DFT results

Q: What does spin-polarized r2SCAN+rVV10 on geometries relaxed without spin give for the Pt(111)/wz-Al0.67Sc0.33N(0001)/Pt(111) heterostructure under short-circuit conditions (8 cation planes thick, ordered alloy with zigzag chains of the rarer cation, fcc Pt strained to fit the film, abrupt single-domain model, with 1 N removed and 1 O added for each outermost cation at its top interface, polarized toward the top interface) (remark: not checked against measurements; includes any change in the interface's reconstruction)?
A: The interface N replacement energy vs. the stoichiometric interface and N2 and O2 at 0 K (uncorrected) is -3.10 eV per N replaced.